| Crystal | System | Theory | Remark | Result |
|---|---|---|---|---|
| amorphous InGaZnO4 of low density (5.53 g/cm³) | O atom (bonded to 2 In, 1 Ga and 1 Zn at 1.89 to 2.16 Å), defect-free, quenched sample 4 | HSE06 on r2SCAN geometries | such values missed their lab check; a learned potential made the glass | electric quadrupole coupling constant C_Q of the O-17 nucleus 0.83 MHz |
| amorphous 2:1:1 indium-gallium-zinc oxide | O atom (bonded to 2 In and 1 Ga at 1.81 to 2.17 Å), quenched, defect-free, sample ID 3 | r2SCAN meta-GGA | such values missed their lab check; a learned potential made the glass | electric quadrupole coupling constant C_Q of the O-17 nucleus 4.91 MHz; asymmetry parameter of the nuclear quadrupole interaction 0.61 |
| indium gallium oxide (amorphous, 1 In per 1 Ga) | O atom (bonded to 2 In and 1 Ga; 2.93 Å from the defect) at an O vacancy (charge 0; the missing O was bonded to 3 In and 1 Ga; nearest metals Ga at 1.7 Å, In at 2.0 Å, In at 2.5 Å, In at 2.7 Å and In at 3.2 Å) | r2SCAN meta-GGA | such values missed their lab check; a learned potential made the glass; it may ionize in a larger cell | electric quadrupole coupling constant C_Q of the O-17 nucleus 5.32 MHz; asymmetry parameter of the nuclear quadrupole interaction 0.26 |
| amorphous 1:1:4 indium-gallium-zinc oxide | O atom (bonded to 1 In and 3 Zn; 3.35 Å from the defect) at interstitial H (charge -1; as a hydroxyl; nearest metals Zn at 2.2 Å, Zn at 2.7 Å, In at 2.7 Å, Zn at 2.7 Å and Zn at 2.8 Å) | LAK on r2SCAN geometries | such values missed their lab check; a learned potential made the glass; it may ionize in a larger cell; metals trap two of the electrons, and in HSE06 such forms are almost never as stable as charge +1 | electric quadrupole coupling constant C_Q of the O-17 nucleus -1.89 MHz |
| amorphous 1:1:2 indium-gallium-zinc oxide | O atom (bonded to 2 Ga and 1 Zn; 2.60 Å from the defect) at interstitial H (charge -1; as H on metal; nearest metals Zn at 1.7 Å, Zn at 1.8 Å, Ga at 2.2 Å, Zn at 2.9 Å and Zn at 3.1 Å) | r2SCAN meta-GGA | such values missed their lab check; a learned potential made the glass; usually not the lowest form at this charge; includes a lasting rearrangement of the glass | electric quadrupole coupling constant C_Q of the O-17 nucleus 5.54 MHz; asymmetry parameter of the nuclear quadrupole interaction 0.67 |
| amorphous 4:2:3 indium-gallium-zinc oxide | O atom (bonded to 3 In and 1 Ga; 3.55 Å from the defect) at an O vacancy (charge +2; the missing O was bonded to 2 In and 1 Zn; nearest metals Zn at 2.0 Å, In at 2.4 Å, In at 2.6 Å, In at 3.1 Å and Zn at 3.1 Å) | r2SCAN meta-GGA | such values missed their lab check; a learned potential made the glass; the sign means little, as η is near 1 | electric quadrupole coupling constant C_Q of the O-17 nucleus -1.52 MHz; asymmetry parameter of the nuclear quadrupole interaction 0.99 |
| amorphous form of Ga2O3 | O atom (bonded to 3 Ga; 3.11 Å from the defect) at an O vacancy (charge 0; the missing O was bonded to 3 Ga; nearest metals Ga at 1.4 Å, Ga at 1.5 Å, Ga at 2.3 Å, Ga at 3.2 Å and Ga at 3.6 Å) | HSE06 on r2SCAN geometries | such values missed their lab check; a learned potential made the glass | electric quadrupole coupling constant C_Q of the O-17 nucleus 5.66 MHz |
| amorphous 3:1:1 indium-gallium-zinc oxide | O atom (of a hydroxyl; neighbours In at 2.28 Å (which has 6 O), In at 2.30 Å (6 O), In at 2.31 Å (6 O); H at 0.977 Å; 0.98 Å from the defect) at interstitial H (charge +1; as a hydroxyl; nearest metals In at 2.6 Å, Zn at 2.7 Å, In at 2.7 Å, Ga at 2.7 Å and In at 2.8 Å) | r2SCAN meta-GGA | such values missed their lab check; a learned potential made the glass | electric quadrupole coupling constant C_Q of the O-17 nucleus -6.28 MHz; asymmetry parameter of the nuclear quadrupole interaction 0.22 |
| indium zinc oxide (amorphous, 1 In per 1 Zn) | O atom (bonded to 2 In and 1 Zn; to 3 In and 1 Zn without the defect; 1.60 Å from the defect) at interstitial H (charge +1; as a hydroxyl; nearest metals In at 2.3 Å, Zn at 2.5 Å, In at 2.6 Å, In at 2.6 Å and In at 2.9 Å) | LAK on r2SCAN geometries | such values missed their lab check; a learned potential made the glass | electric quadrupole coupling constant C_Q of the O-17 nucleus -3.38 MHz |
| amorphous 1:2:1 indium-gallium-zinc oxide | O atom (bonded to 2 In, 1 Ga and 1 Zn; to 1 In, 1 Ga and 1 Zn without the defect; 3.11 Å from the defect) at interstitial H (charge -1; as a hydroxyl; nearest metals Zn at 2.3 Å, Ga at 2.4 Å, Zn at 2.9 Å, In at 2.9 Å and Ga at 3.0 Å) | r2SCAN meta-GGA | such values missed their lab check; a learned potential made the glass; metals trap two of the electrons, and in HSE06 such forms are almost never as stable as charge +1; includes a lasting rearrangement of the glass | electric quadrupole coupling constant C_Q of the O-17 nucleus 3.96 MHz; asymmetry parameter of the nuclear quadrupole interaction 0.46 |
| amorphous In-Ga-Zn oxide (In:Ga:Zn = 5:1:3) | O atom (bonded to 3 In and 1 Zn at 1.98 to 2.44 Å), defect-free, quenched sample 2 | r2SCAN with semicore states | such values missed their lab check; a learned potential made the glass | electric quadrupole coupling constant C_Q of the O-17 nucleus 3.69 MHz |
| amorphous 2:3:1 indium-gallium-zinc oxide | O atom (bonded to 2 Ga and 1 Zn; 1.96 Å from the defect) at an O vacancy holding one H (charge +1; as H on metal; the missing O was bonded to 1 In, 2 Ga and 1 Zn; nearest metals Ga at 2.0 Å, Ga at 2.2 Å, Zn at 2.2 Å, In at 2.6 Å and Ga at 2.9 Å) | LAK on r2SCAN geometries | such values missed their lab check; a learned potential made the glass; includes a lasting rearrangement of the glass; the sign means little, as η is near 1 | electric quadrupole coupling constant C_Q of the O-17 nucleus 4.68 MHz |
| indium zinc oxide (amorphous, 1 In per 2 Zn) | O atom (bonded to 3 In and 1 Zn at 2.04 to 2.21 Å), quenched, defect-free, sample ID 1 | r2SCAN meta-GGA | such values missed their lab check; a learned potential made the glass | electric quadrupole coupling constant C_Q of the O-17 nucleus 2.29 MHz; asymmetry parameter of the nuclear quadrupole interaction 0.06 |
| indium zinc oxide (amorphous, 1 In per 3 Zn) | O atom (bonded to 1 In and 3 Zn at 1.93 to 2.17 Å), quenched, defect-free, sample ID 2 | HSE06 on r2SCAN geometries | such values missed their lab check; a learned potential made the glass; the sign means little, as η is near 1 | electric quadrupole coupling constant C_Q of the O-17 nucleus -3.46 MHz |
| amorphous 3:2:1 indium-gallium-zinc oxide | O atom (bonded to 3 In and 1 Ga; 3.03 Å from the defect) at interstitial H (charge +1; as a hydroxyl; nearest metals In at 2.6 Å, Ga at 2.6 Å, In at 2.8 Å, In at 3.1 Å and In at 3.1 Å) | LAK on r2SCAN geometries | such values missed their lab check; a learned potential made the glass; includes a lasting rearrangement of the glass | electric quadrupole coupling constant C_Q of the O-17 nucleus -2.72 MHz |
| amorphous In-Ga-Zn oxide (In:Ga:Zn = 2:2:1) | O atom (bonded to 3 In and 1 Zn at 1.98 to 2.27 Å), defect-free, quenched sample 5 | LAK on r2SCAN geometries | such values missed their lab check; a learned potential made the glass | electric quadrupole coupling constant C_Q of the O-17 nucleus 1.06 MHz |